First-principles data

[r2SCAN] NbSrRbO4 (P21/m): electron effective mass m* = 0.63 m0
[r2SCAN+rVV10] ordered In0.75Ga0.25Te (I-42m): 450 nm reflectance = 52 %, 550 nm reflectance = 46 %, 633 nm reflectance = 43 %, 650 nm reflectance = 42 %